First-principles data

[HSE06] rhombohedral ordered PbZr0.5Ti0.5O3 (space group No. 160), point defect Bi_{Ti}: closest bismuth–oxygen distance, charge state +1 = 2.03 angstrom, Bi off-site displacement, q = +1 = 0.12 angstrom, closest bismuth–oxygen distance, charge state -1 = 2.24 angstrom, Bi off-site displacement, q = -1 = 0.02 angstrom